DFT results

Formula; Space group; Case; Theory; Calculated energy band gap [eV]
GaAl4P2As3; Imm2, orthorhombic; -; r2SCAN+rVV10; 1.7
AuLiF6; R-3, rhombohedral; at the lattice parameters of AuAgF6; PBE0; 4.9